Computed values

HSE06 run on Ti2Ta intermetallic [P6/mmm], (10-11) face, 6.8 Å film (remark: doubtful: the cells may differ in a second way, such as a distortion that only some of them made, so their differences needn't come from the stated change) finished: N(E) within ~0.2 eV of EF = 1.437 states/eV per atom
optB88-vdW run on TiPdZn2 intermetallic [F-43m], (110) face, 10.8 Å film finished: N(E) within ~0.2 eV of EF = 0.654 states/eV per atom
HISS run on Hf6CN2 [P-31m] finished: N(E) within ~0.2 eV of EF = 0.557 states/eV per atom
HSE06 run on Y2ZnIn, (110) film, about 10 Å thick, with Pb for the outermost In finished: N(E) within ~0.2 eV of EF = 0.380 states/eV per atom
r2SCAN run on CaMgY2 intermetallic, (110) thin film, about 8 Å thick (on the ordered crystal's own axes), with Na for the outermost Ca finished: N(E) within ~0.2 eV of EF = 1.239 states/eV per atom
PBEsol+D3 run on AuAg2 intermetallic [Immm] finished: N(E) within ~0.2 eV of EF = 0.265 states/eV per atom, Fermi-surface average of vF = 11.79 10⁵ m/s
r2SCAN run on V2W intermetallic, (10-10) thin film, about 11 Å thick ({211} on the underlying cubic axes), with Nb for the outermost V finished: N(E) within ~0.2 eV of EF = 1.073 states/eV per atom
PBEsol run on Zr6C5O [C2/m], (010) surface, 4.9 Å film finished: N(E) within ~0.2 eV of EF = 0.579 states/eV per atom
HSE06 run on Ca4Pt3Ag intermetallic [R-3m], (10-10) face, 7.1 Å film finished: N(E) within ~0.2 eV of EF = 0.268 states/eV per atom
PBEsol run on terbium platinum phosphide TbPtP [P-6m2], (11-20) face, 10.2 Å film finished: N(E) within ~0.2 eV of EF = 2.537 states/eV per atom, spin polarization near EF = -86.08 %, largest local spin magnetic moment μ_spin = 5.911 Bohr magnetons
WC run on magnesium boride MgB [R-3m], (11-20) face, 7.8 Å film finished: N(E) within ~0.2 eV of EF = 0.283 states/eV per atom
HSE06 run on Ta2Ru intermetallic [I4/mmm], (001) face, 19.3 Å film finished: N(E) within ~0.2 eV of EF = 0.830 states/eV per atom
r2SCAN run on vanadium germanide V5Ge [Cmmm] finished: N(E) within ~0.2 eV of EF = 0.827 states/eV per atom
LDA run on V10Mo [C2/m], (100) surface, 10.6 Å film finished: N(E) within ~0.2 eV of EF = 1.411 states/eV per atom
r2SCAN run on Ta2NbP [Cmcm], (010) surface, 14.4 Å film finished: N(E) within ~0.2 eV of EF = 0.643 states/eV per atom
PBEsol run on Fe4Pt3Pd2 intermetallic [C2/m], (100) face, 8.0 Å film finished: N(E) within ~0.2 eV of EF = 1.043 states/eV per atom, largest local spin magnetic moment μ_spin = 3.208 Bohr magnetons
HSE06 run on iridium oxide IrO3 [R-3c], (11-20) face, 12.0 Å film finished: N(E) within ~0.2 eV of EF = 0.334 states/eV per atom
r2SCAN+SOC run on Ti2MoAu [P4/mmm] finished: N(E) within ~0.2 eV of EF = 0.757 states/eV per atom, Fermi-surface average of vF = 3.335 10⁵ m/s
r2SCAN+rVV10 run on Nb2WRuO8 [Cmmm], (010) surface, 10.3 Å film finished: N(E) within ~0.2 eV of EF = 0.521 states/eV per atom
LDA run on PtCu3 intermetallic [Pm-3m], (111) face, 10.6 Å film finished: N(E) within ~0.2 eV of EF = 0.403 states/eV per atom
HSE06 run on Be2Zr intermetallic [P6/mmm], (10-11) face, 9.2 Å film finished: N(E) within ~0.2 eV of EF = 0.432 states/eV per atom
r2SCAN run on Ti2NiZn5 intermetallic [I4/mmm] finished: N(E) within ~0.2 eV of EF = 0.658 states/eV per atom, Voigt–Reuss–Hill shear modulus = 49.09 GPa, Hill-averaged Young's modulus = 130.2 GPa, elastic stiffness c11 = 174.3 GPa, elastic stiffness c12 = 82.08 GPa, elastic stiffness c13 = 114.0 GPa
rev-vdW-DF2 run on As3Se4 [R-3m] finished: N(E) within ~0.2 eV of EF = 0.433 states/eV per atom
GAM run on Ag2Cu3 intermetallic [P4/nmm] finished: N(E) within ~0.2 eV of EF = 0.300 states/eV per atom